At the r²SCAN+rVV10 level, TlZnGaCl4 [P2_1/m, no. 11] shows a centroid of the occupied Ga 4s PDOS (E_VBM = 0) of -2.55 eV, an electron occupation of the 4p subshell per gallium atom of 0.9, an electron occupation of the 3p subshell per chlorine atom of 5.5 and a centroid of the occupied Cl 3p PDOS (E_VBM = 0) of -2.47 eV.
According to r²SCAN+rVV10, Rb2TlVSe4 [I-42m, no. 121] has a centroid of the occupied V 3d PDOS (E_VBM = 0) of -1.66 eV, an electron occupation of the 4p subshell per selenium atom of 4.7 and a centroid of the occupied Se 4p PDOS (E_VBM = 0) of -1.44 eV.
At the r²SCAN+U level, Rb2UBr5 [Pnma, no. 62] shows a centroid of the occupied Br 4p PDOS (E_VBM = 0) of -3.13 eV.
According to r²SCAN+rVV10, Tl5S2Br [I4/mcm] has a centroid of the occupied Br 4p PDOS (E_VBM = 0) of -3.23 eV.
At the r²SCAN level, TlCoRhSe3 [P21/m] shows a centroid of the occupied Rh 4d PDOS (E_VBM = 0) of -2.81 eV, an electron occupation of the 4p subshell per selenium atom of 4.5 and a centroid of the occupied Se 4p PDOS (E_VBM = 0) of -3.56 eV.
At the r²SCAN+rVV10 level, Rb4Tl2S5 [P-1, no. 2] shows a centroid of the occupied S 3p PDOS (E_VBM = 0) of -1.20 eV.
At the r²SCAN+rVV10 level, Ba4In2Te2Se5 [P4/mbm, no. 127] shows a centroid of the occupied Te 5s PDOS (E_VBM = 0) of -10.36 eV, an electron occupation of the 5p subshell per tellurium atom of 4.6, a centroid of the occupied Te 5p PDOS (E_VBM = 0) of -1.74 eV, an electron occupation of the 4p subshell per selenium atom of 5.2 and a centroid of the occupied Se 4p PDOS (E_VBM = 0) of -1.53 eV.
According to r²SCAN+rVV10, As2Se2S [C2/m, no. 12] has a centroid of the occupied S 3p PDOS (E_VBM = 0) of -3.19 eV.
At the r²SCAN+rVV10 level, NaTlZnI4 [P2_1/m, no. 11] shows a centroid of the occupied I 5p PDOS (E_VBM = 0) of -1.39 eV.
At the r²SCAN+rVV10 level, hexagonal ZIS [P-3m1, no. 164] shows a centroid of the occupied S 3p PDOS (E_VBM = 0) of -2.86 eV.
At the r²SCAN+rVV10 level, KNaCe2S4 [Imma] shows a centroid of the occupied S 3p PDOS (E_VBM = 0) of -3.19 eV.
At the r²SCAN+rVV10 level, K3ThCl7 [Cm, no. 8] shows a centroid of the occupied Cl 3p PDOS (E_VBM = 0) of -1.23 eV.